Task: estimate the HSE result for a phosphorus vacancy near the interface of Al2O3 with the In-terminated (001) surface of InP (d = 2.0 Å from interface 1 on the InP side, upper InP (001) face with cation termination contacting Al2O3, 4×In coordination) (remark: one site in one model; includes a wider rearrangement of the stack; a charge may be bound only by the small cell; this method missed its lab check).
Answer: (+1/0) charge transition level above the VBM of InP 1.20 eV, (+1/0) charge transition level below the CBM of InP 0.12 eV, ε(+1/0) − E_VBM, a-Al2O3 2.93 eV and E_C − E_t (+1/0, a-Al2O3) 2.50 eV